Calculated properties

Formula & Symmetry & System & Functional & Remark & Surface energy [J/m²] \\
\hline
Y5PdCu4 & P4/mmm & (110) surface plane, 7.3 Å thick & PBEsol & - & 1.24 \\
Fe3Ni4Ga & I4/mmm & (100) surface plane, 5.3 Å thick & r2SCAN & doubtful: it includes the strain energy of another functional's geometry & 2.22 \\
Cd3O2Cl2 & P21/c & (001) surface, 8.9 Å film & LDA & - & 0.89 \\
Hf2ZrNi & P4/mmm & (110) surface plane, 6.7 Å thick & r²SCAN+rVV10 & - & 2.01 \\
Mn2SbVO6 & P21/c & (010) surface plane, 5.4 Å thick & PBEsol & not the ground state & 0.08 \\
ZrTi2VN4 & R-3m & (11-20) surface plane, 6.0 Å thick & MACE-MPA-0 (machine-learned potential) & - & 2.09 \\
Rh3In & I4/mmm & (100) surface plane, 5.9 Å thick & r2SCAN & - & 2.00 \\
GaAl4P2As3 & R3m & (11-20) surface plane, 4.0 Å thick & r2SCAN & - & 0.70 \\
BaCaZnIn & F-43m & (110) surface, 13.9 Å film & r2SCAN & - & 0.54 \\
NiBi3 & Pnma & (010) surface plane, 4.1 Å thick & LDA & doubtful: it includes the strain energy of another functional's geometry & 0.66 \\
Fe5CoPt4 & Pmmm & (110) surface plane, 4.3 Å thick & HSE06 & doubtful: it includes the strain energy of another functional's geometry & 1.61 \\
RuPt & P-6m2 & (11-20) surface plane, 6.9 Å thick & SevenNet-l3i5 (machine-learned potential) & - & 1.76 \\
ZnWN2 & P63/mmc & (11-20) surface plane, 5.8 Å thick & PET-OMat-S (machine-learned potential) & - & 1.98 \\
YNi2CuGa4 & R-3m & (11-20) surface plane, 6.1 Å thick & PBEsol & - & 1.30 \\
FePd2Ni6 & C2/m & (001) surface plane, 10.8 Å thick & r2SCAN & - & 2.00 \\
CdSn4Te5 & I4/mmm & (100) surface plane, 8.8 Å thick & BEEF-vdW & doubtful: it includes the strain energy of another functional's geometry & 0.20 \\
MgHgTe2 & I-42d & (110) surface, 13.7 Å film & PET-OMAD-S (machine-learned potential) & - & 0.24 \\
Ta4SnC2As & P-6m2 & (11-20) surface plane, 8.1 Å thick & PBEsol & - & 2.48 \\
Ti2WRh & P4/mmm & (110) surface, 4.4 Å film & PET-OMat-S (machine-learned potential) & - & 2.19 \\
TaSi & P213 & (001) surface plane, 10.0 Å thick & r2SCAN & - & 2.32 \\
Ba4PtAg2 & C2/m & (110) surface, 13.5 Å film & SG4 & doubtful: it includes the strain energy of another functional's geometry & 0.57 \\
V3Mo2Rh & P4/mmm & (110) surface plane, 6.4 Å thick & WC & doubtful: it includes the strain energy of another functional's geometry & 2.84 \\
Pt8Al & I4/mmm & (100) surface plane, 8.3 Å thick & MEAM (force field) & - & 2.30 \\
potassium peroxide (KO) & Cmce & (110) surface plane, 7.2 Å thick & MACE-MPA-0+D3(BJ) (machine-learned potential) & - & 0.51 \\
TaV4Ga3 & Immm & (010) surface plane, 10.3 Å thick & HISS & doubtful: it includes the strain energy of another functional's geometry & 2.85 \\
SrMg2PtSi & I4mm & (100) surface plane, 6.6 Å thick & PET-OMat-S (machine-learned potential) & - & 0.92 \\
HfTa2NbN4 & P3m1 & (11-20) surface plane, 6.0 Å thick & mBEEF & doubtful: it includes the strain energy of another functional's geometry & 2.34 \\
Yb3Co & Pnma & (100) surface plane, 3.6 Å thick & PET-OMat-S (machine-learned potential) & - & 1.18 \\
LuAu4 & I4/m & (101) surface plane, 10.5 Å thick & WC & doubtful: it includes the strain energy of another functional's geometry & 1.49 \\
V5Mo4 & I4/mmm & (110) surface plane, 12.9 Å thick & MACE-MPA-0 (machine-learned potential) & - & 2.79 \\
Pt2Sn3 & R-3c & (10-11) surface plane, 11.1 Å thick & mBEEF & doubtful: it includes the strain energy of another functional's geometry & 1.04 \\
Sc3CoAl3Sn2 & P-62m & (10-10) surface plane, 18.0 Å thick & MACE-MPA-0 (machine-learned potential) & - & 1.01 \\